Simulation summary

* regular Si-O bond near the interface of SiO2 on the polar faces of 4H-SiC, 0.1 Å into the amorphous SiO2 from interface 1, the Si face, (0001), of 4H-SiC against SiO2, total charge 0, reaction: Si-O + H2O → Si-OH + H-O: RPBE (remark: one path at one site in one model; the bonds that change differ from those named; not checked against measurements) EIS relative to neutral site + H2O(g) -1.83 eV, final-state energy relative to the isolated neutral site and gas-phase H2O 2.96 eV
* O vacancy in the interface region of SiO2 on Si(001), model 2, 0.3 Å into the amorphous SiO2 from interface 1, total charge 0, reaction: Si-Si + H2O → Si-OH + H-Si: HISS (remark: one path at one site in one model; the bonds that change differ from those named; not checked against measurements) EIS relative to neutral site + H2O(g) -0.40 eV, TS energy referenced to the separated reactants, neutral site and gas-phase H2O -0.15 eV, final-state energy relative to the isolated neutral site and gas-phase H2O -2.33 eV